| crystal | case | theory | remark | result |
|---|---|---|---|---|
| β-Si3N4(0001) termination carrying 6.0 NH2 + 6.0 NH per nm² | surface N atom (bonded to 2 Si, and to Hf of the adsorbate; 1.5 Å below the adsorbate-free surface's top heavy atom) beside the adsorbed product of the step Hf-N-H* + Si2Cl6 → Hf-N-Si(SiCl3)Cl2* + HCl (earlier: HfCl4 binds at N-H and loses Cl as HCl, then NH3 replaces the grafted group's Cl with NH2, releasing HCl (three times); SiCl3 = trichlorosilyl), areal coverage of 0.67 per square nanometer | r2SCAN ΔSCF on r2SCAN+rVV10 geometries | its lab check passed, but had no case like this; the product may have lower forms | N 1s core-level binding energy (CLBE, from the surface's pre-adsorption vacuum level, aligned to one measured peak) 399.70 eV; N 1s relative binding energy (substrate line set to zero) -0.72 eV; initial-state contribution to the substrate-referenced nitrogen 1s binding-energy shift -0.59 eV; final-state component of the N 1s CLS (referenced to the substrate line) -0.13 eV |
| α-cristobalite SiO2(101) with 4.9 single silanols per nm² | N atom (in a molecule with no bond to the surface; bonded to 2 H and C; accepting an H bond from O, donating an H bond to O) of intact adsorbed tBuNH2, coverage 0.61 per nm² | r2SCAN ΔSCF on r2SCAN+rVV10 geometries | its lab check passed, but had no case like this | N 1s core-level binding energy (CLBE, from the surface's pre-adsorption vacuum level, aligned to one measured peak) 405.00 eV |